DFT results

At the r²SCAN level, GaAs (space group F-43m, #216) (in tension along [221], other stresses relaxed) shows an elastic strain energy per atom under a tensile strain of 1% of 0.9 meV atom⁻¹, an elastic strain energy per atom under a tensile strain of 2.5% of 5.7 meV atom⁻¹, an elastic strain energy per atom under a tensile strain of 5% of 21.6 meV atom⁻¹, an elastic strain energy per atom under a tensile strain of 7.5% of 46.4 meV atom⁻¹, an elastic strain energy per atom under a tensile strain of 10% of 78.5 meV atom⁻¹ and an elastic strain energy per atom under a tensile strain of 12.5% of 116.1 meV atom⁻¹.